DFT results

Compound, Case, Functional, ⁶⁹Ga quadrupole coupling constant [MHz], EFG asymmetry parameter η, N↑ − N↓ in the atom's Voronoi cell [electrons], l = 0 projected spin population in the atom's PAW sphere [electrons], p-projected spin magnetization within the atom's PAW sphere [electrons], d-orbital spin population in the atom's PAW sphere [electrons]
GaN, "zinc–fluorine complex (Zn_Ga–F_i), charge -1, spin 1/2, about Cs symmetry, nucleus: Ga with 4 N at 1.89 to 1.96 Å, 1.89 Å from the atom with the most spin", HSE06, 18.9, 0.37, -0.003, -0.006, -0.010, 0.011